Simulation summary

compound & system & functional & remark & result \\
\hline
gas-phase reaction Al(C2H5)2(dmap) → Al(C2H5)2 + dmap & dmap: 1-dimethylamino-2-propoxide & a collision-limit estimate on ωB97M(2)//PBE0-D3(BJ) with Lindemann falloff & not checked against measurements & log10 of an upper bound on the rate constant in s⁻¹ (300 °C, in 100 Pa of N2) -31.4 \\
polar orthorhombic (Pca21) ZrO₂ with Mg on 3.12% of the cation sites and compensating vacancies on 1.56% of the O sites & (001) film, biaxial strain ε = -1%, one Zr₃₁MgO₆₃ quasirandom cell, lowest-lying unconstrained +P to −P path found, 32 f.u. & DFT-LDA & not checked against measurements; the path passes a structure below both polar states & switching barrier 30.1 meV per formula unit \\